[HSE06 on r²SCAN geometries] low-density amorphous InGaZnO₄ (4.75 g/cm³), O atom (bonded to 3 In; 2.70 Å from the defect) at interstitial H (charge +1; as a hydroxyl; nearest metals In at 2.6 Å, In at 2.6 Å, Zn at 2.8 Å, In at 2.8 Å and Zn at 3.0 Å) (remark: such values missed their lab check; a learned potential made the glass): C_Q(¹⁷O) = 4.47 MHz
[r²SCAN with semicore states] amorphous In-Ga-O with In:Ga = 3:1, O atom (bonded to 4 In at 2.07 to 2.21 Å), undefected host, quenched structure no. 1 (remark: such values missed their lab check; a learned potential made the glass): C_Q(¹⁷O) = 1.96 MHz